Simulation summary

The (001) facet of VSi<sub>2</sub> [Fddd] (10.4 Å thin film) was studied in LDA, where its mean distance to the nearest neighbour equals 2.428 Å, its distance between the film's outermost nuclei equals 8.463 Å and its shortest distance between two atoms equals 2.376 Å.